First-principles data

Within r²SCAN, N₂O₃Zr₃ (Cm, monoclinic) (remark: signs depend on the cell's orientation) is found to have a piezoelectric charge coefficient d11 of 0.1 pC/N, a piezoelectric charge coefficient d12 of 1.2 pC/N, a piezoelectric charge coefficient d13 of -0.3 pC/N, a piezoelectric charge coefficient d15 of -0.2 pC/N, a piezoelectric charge coefficient d24 of 0.8 pC/N and a piezoelectric charge coefficient d26 of 4.3 pC/N. Ba3B6O11(OH)2 (Pc) was studied in r²SCAN (remark: signs depend on the cell's orientation), where its piezoelectric charge coefficient d31 equals 0.5 pC/N, its piezoelectric charge coefficient d32 equals 1.0 pC/N, its piezoelectric charge coefficient d33 equals -0.1 pC/N and its piezoelectric charge coefficient d35 equals -0.5 pC/N. Within r²SCAN, Nb₃O₂₄Y₁₁ (P1, triclinic) (remark: signs depend on the cell's orientation) is found to have a piezoelectric charge coefficient d21 of -0.3 pC/N, a piezoelectric charge coefficient d22 of 0.2 pC/N, a piezoelectric charge coefficient d23 of 3.2 pC/N, a piezoelectric charge coefficient d24 of 1.2 pC/N, a piezoelectric charge coefficient d25 of -4.0 pC/N and a piezoelectric charge coefficient d26 of -4.1 pC/N. Within r²SCAN, K2PbO3 (Cmc21) (remark: signs depend on the cell's orientation) is found to have a piezoelectric charge coefficient d15 of 28.9 pC/N, a piezoelectric charge coefficient d24 of -13.3 pC/N, a piezoelectric charge coefficient d31 of 11.1 pC/N, a piezoelectric charge coefficient d32 of -18.4 pC/N and a piezoelectric charge coefficient d33 of 5.3 pC/N. Within r²SCAN, BiNbO₆Ti (P1, triclinic) (remark: signs depend on the cell's orientation) is found to have a piezoelectric charge coefficient d21 of -2.3 pC/N, a piezoelectric charge coefficient d22 of 7.5 pC/N, a piezoelectric charge coefficient d23 of 0.7 pC/N, a piezoelectric charge coefficient d24 of -8.2 pC/N, a piezoelectric charge coefficient d25 of 0.4 pC/N and a piezoelectric charge coefficient d26 of -0.2 pC/N. Within r2SCAN+rVV10 and r2SCAN, cadmium tin phosphide chalcopyrite (remark: signs depend on the cell's orientation) is found to have a piezoelectric charge coefficient d14 of 2.9 pC/N and a piezoelectric charge coefficient d36 of 1.2 pC/N. ordered Sr₀.₂₅Ca₀.₇₅VO₃ (Pm, monoclinic) was studied in r2SCAN+U and HSE06 (remark: signs depend on the cell's orientation), where its piezoelectric charge coefficient d31 equals 7.0 pC/N, its piezoelectric charge coefficient d32 equals -4.9 pC/N, its piezoelectric charge coefficient d33 equals 0.4 pC/N and its piezoelectric charge coefficient d35 equals -1.5 pC/N. ordered AgAlTe₁.₅S₀.₅ (C2, monoclinic) was studied in r2SCAN+rVV10 and r2SCAN (remark: signs depend on the cell's orientation), where its piezoelectric charge coefficient d34 equals 6.1 pC/N and its piezoelectric charge coefficient d36 equals 4.0 pC/N.